First-principles data

According to r2SCAN meta-GGA, Zn_Ga in cubic Ag3Ga (Pm-3m) (1 out of 8) (remark: doubtful) has a near-Fermi-level density of states (DOS, window half-width ≈ 0.4 eV) of 0.329 states/eV per atom. At the DFT-LDA level, orthorhombic HfZrNbN3 (Imm2) shows a near-Fermi-level density of states (DOS, window half-width ≈ 0.4 eV) of 0.333 states/eV per atom.